DFT results

Calculations on a dilute substitutional O impurity at the N site (ON) in Ti8CN7 (Fm-3m) with DFT-r2SCAN (remark: with a chemical potential of -2.92 eV for the replaced atom) yield a heat of solution with respect to the pure elemental solute of -4.80 eV.
Calculations on a dilute Ta dopant in Cu3Sn (P63/mmc) with DFT-r2SCAN (remark: it replaces Cu; with a chemical potential of 0.0 eV for the replaced atom) yield a heat of solution with respect to the pure elemental solute of 1.12 eV.
Calculations on a dilute As dopant in BaMg2Ge2 (I4/mmm) with DFT-r2SCAN (remark: it replaces Ge; with a chemical potential of -0.59 eV for the replaced atom) yield a heat of solution with respect to the pure elemental solute of -1.46 eV.
Calculations on a dilute Ti dopant in B2 nickel monoaluminide (Pm-3m) with DFT-r2SCAN (remark: it replaces Al; with a chemical potential of -1.14 eV for the replaced atom) yield a heat of solution with respect to the pure elemental solute of -0.79 eV.
Calculations on a dilute S dopant in Fe2AlB2 MAB phase with DFT-r2SCAN (remark: it replaces Al; with a chemical potential of -0.51 eV for the replaced atom) yield a heat of solution with respect to the pure elemental solute of 3.08 eV.
With DFT-r2SCAN, we obtain for a dilute Mo dopant in DyNi2Ga3 (P6/mmm) (remark: it replaces Ga; with a chemical potential of -0.51 eV for the replaced atom) a heat of solution with respect to the pure elemental solute of 1.00 eV.
Calculations on a dilute Cr dopant in Hf5Te4 (I4/m) with DFT-r2SCAN (remark: it replaces Hf; with a chemical potential of -0.25 eV for the replaced atom) yield a heat of solution with respect to the pure elemental solute of 1.09 eV.
Calculations on a dilute Si solute in TiV3N4 (Pm-3m) with DFT-r2SCAN (remark: it replaces V; with a chemical potential of -1.68 eV for the replaced atom) yield a heat of solution with respect to the pure elemental solute of -0.01 eV.
Calculations on a dilute Sn dopant in TmMn12 (I-4m2) with DFT-r2SCAN (remark: it replaces Mn; with a chemical potential of 0.0 eV for the replaced atom) yield a heat of solution with respect to the pure elemental solute of -0.15 eV.
Calculations on a dilute Cu dopant in AlB2-type scandium diboride with DFT-r2SCAN (remark: it replaces Sc; with a chemical potential of -2.66 eV for the replaced atom) yield a heat of solution with respect to the pure elemental solute of 1.05 eV.
With DFT-r2SCAN, we obtain for a dilute Si dopant in Ba2Mn3Sb2O2 (I4/mmm) (remark: it replaces Sb; with a chemical potential of -0.84 eV for the replaced atom) a heat of solution with respect to the pure elemental solute of -0.16 eV.
Calculations on a dilute Nb dopant in Ni2HfSb (P63/mmc) with DFT-r2SCAN (remark: it replaces Hf; with a chemical potential of -1.78 eV for the replaced atom) yield a heat of solution with respect to the pure elemental solute of -0.75 eV.